First-principles data

the gas-phase dissociation FeH(CO)2 → FeH(CO) + CO; CCSD(T)//ωB97X-D3(BJ) (remark: not checked against measurements; a ground state's spin is unsure); bond strength (BDE, 0 K): 0.64 eV
Ta(SH)2 → Ta(SH) + SH (gas phase); ωB97M-V//ωB97X-D3(BJ) (remark: not checked against measurements; a ground state's spin is unsure); bond strength (BDE, 0 K): 4.00 eV
the gas-phase dissociation CFCl2Br → CFCl2 + Br; B2GP-PLYP-D3(BJ)//ωB97X-D3(BJ) (remark: not checked against measurements); bond strength (BDE, 0 K): 2.44 eV
gas-phase dissociation SiCl2(PMe3) → SiCl2 + PMe3; B2GP-PLYP-D3(BJ)//ωB97X-D3(BJ) (remark: not checked against measurements); bond strength (BDE, 0 K): 1.18 eV
reaction WCl(OH)(g) → W(OH)(g) + Cl(g); ωB97M-V//ωB97X-D3(BJ) (remark: not checked against measurements; a ground state's spin is unsure); bond strength (BDE, 0 K): 4.92 eV
gas-phase dissociation MoCp2Cl → MoCpCl + Cp; B2GP-PLYP-D3(BJ)//ωB97X-D3(BJ) (remark: not checked against measurements); bond strength (BDE, 0 K): 3.84 eV
gas-phase dissociation Ti(MeCp)F3 → TiF3 + MeCp; r²SCAN-D4//ωB97X-D3(BJ) (remark: not checked against measurements); bond strength (BDE, 0 K): 3.26 eV
the gas-phase dissociation TaF4(OiPr) → TaF3(OiPr) + F; B2GP-PLYP-D3(BJ)//ωB97X-D3(BJ) (remark: not checked against measurements); bond strength (BDE, 0 K): 6.11 eV